DFT results

Compound & Functional & Bulk modulus B [GPa] \\
\hline
rhombohedral CuScO$_2$ & r2SCAN+U & 148 \\